Computed values

## rhombohedral scandium aluminate (R-3), R3-ordered, unlike-pair fraction 64%
PBE results
total energy with respect to the R3c-ordered phase: 12.11 meV per atom

## rhombohedral ScGaO3 (R32), R32-ordered, unlike-pair fraction 12%
HSE06 results
remark: doubtful: it includes the strain energy of another functional's geometry
total energy with respect to the R3c-ordered phase: 4.296 meV per atom

## rhombohedral lithium bismuthate (R-3)
PBEsol results
total energy with respect to the R3c-ordered phase: 29.92 meV per atom

## rhombohedral lithium tantalate (R3), R3-ordered, unlike-pair fraction 61%
PBE results
total energy with respect to the R3c-ordered phase: 128.4 meV per atom